DFT-HSE06 run on Zn3Cd2S2Te3 in Cm, monoclinic finished: average volume per atom = 27 Å³/atom
MACE-MPA-0 (machine-learned potential) run on Ca2Cu2AsSb in P-6m2, hexagonal finished: formation energy from the elements = -0.7 eV per atom
HSE06+D3 run on orthorhombic antimony selenide, -3% equibiaxial strain in (010) finished: calculated electronic band gap = 1.2 eV; vs experiment: unstrained Sb2Se3 (orthorhombic, Pnma): band gap = 1.2 eV (0 K, approximate)
DFT-r2SCAN run on Y3CuAl3Sn2 in P-62m, hexagonal finished: D(E) averaged from about 0.2 eV below to about 0.2 eV above EF = 0.430 states/eV per atom
DFT-PBEsol run on Ru2Pt in I4/mmm, tetragonal finished: formation energy from the elements = 0.0 eV per atom
DFT-PBEsol run on Ti4Ir in I4/m finished: formation energy from the elements = -0.4 eV per atom
HISS run on Mo3Ni2 in C2/m, monoclinic finished: lowest zone-centre optic mode frequency (negative when imaginary) = 127.2 cm-1
DFT-PBEsol run on SnSi5Ge4 in Imm2, orthorhombic finished: Hill shear modulus = 52.14 GPa, VRH Young's modulus = 127.3 GPa, max. Γ phonon freq. (computed cell) = 399.1 cm-1, mixing energy relative to SnGe9 and SnSi9 in the Imm2 structure = 22.26 meV per atom, ν (Hill average) = 0.220, hardness (Vickers, empirical estimate) = 7.873 GPa
DFT-PBEsol run on Cu5Si in P-62m finished: average volume per atom = 11 Å³/atom
DFT-HSE06 run on La2YCd in P4/mmm, tetragonal (remark: without LO-TO splitting) finished: highest phonon wavenumber at q = 0 (without LO–TO splitting) = 150 cm-1
DFT-r2SCAN run on VCo3Al2 in P4/mmm, tetragonal, in the ZrCo3Al2 lattice finished: D(E) averaged from about 0.2 eV below to about 0.2 eV above EF = 0.568 states/eV per atom, spin polarization P close to the Fermi level = 60.79 %, maximum site-projected spin moment = 1.258 Bohr magnetons
DFT-HSE06 run on defect chalcopyrite manganese thiogallate, -3% equibiaxial strain in (001) finished: strain component in the direction normal to (001) = 3.202 %
DFT-HSE06 run on NbV2MoB4 in Amm2, orthorhombic finished: average volume per atom = 10 Å³/atom
SOGGA11 run on CdHg4SeTe4 in R3m, rhombohedral, +1.5% equibiaxial strain in (11-20) finished: elastic strain energy = 2.201 meV per atom, average in-plane stress (tensile positive) = 0.719 GPa
HSE12s run on CuPt-ordered GaAlAs2 in R3m finished: calculated minimum vertical band gap = 1.844 eV
PET-OMat-S (machine-learned potential) run on CaAuLi in Imm2, orthorhombic, at 4.5 GPa finished: lowest zone-centre optic mode frequency (negative when imaginary) = 58.63 cm-1
DFT (LDA) run on CuBTe2 in I-42d finished: bulk modulus B = 87 GPa
HISS run on CoV2S6 in C2/m, monoclinic finished: total magnetic moment per atom = 0.1 μ_B/atom
HSEsol run on TaCu2 in I4/mmm (remark: without LO-TO splitting) finished: highest phonon wavenumber at q = 0 (without LO–TO splitting) = 229 cm-1
RPA@r²SCAN run on NbWS4 in Amm2 finished: formation energy from the elements = -1.1 eV per atom
PET-OMAD-S (machine-learned potential) run on rhombohedral antimony in R-3m, rhombohedral, +1.5% equibiaxial strain in (10-10) finished: lowest zone-centre optic mode frequency (negative when imaginary) = 90.19 cm-1
DFT-PBEsol run on ZrAu2Zn in P4/mmm, tetragonal finished: calculated electronic band gap = 0.0 eV
DFT (LDA) run on L12 Fe3Ga in Pm-3m finished: total magnetic moment per atom = 1.7 μ_B/atom
DFT-r2SCAN run on Y2PdAg in P4/mmm, tetragonal (remark: doubtful) finished: D(E) averaged from about 0.2 eV below to about 0.2 eV above EF = 0.643 states/eV per atom